Simulation summary

r2SCAN+rVV10 predicts that zinc blende GaN doped with 33.3% Y on the cation sites (zero external stress, random alloy modelled by one Ga32Y16N48 SQS) (remark: not checked against measurements) has a lattice constant a of 4.736 Å.
harmonic transition-state theory on optB88-vdW//rev-vdW-DF2 predicts that dissociation of adsorbed H2O2 into 2 adsorbed OH on W(110) (remark: the same calculation in rev-vdW-DF2 missed its lab check on barriers; no saddle, as the path falls straight to the products; a reactant or product has no intact minimum) has a log10 of the backward rate constant in s⁻¹ (300 °C, per site at unit coverages) of -17.8.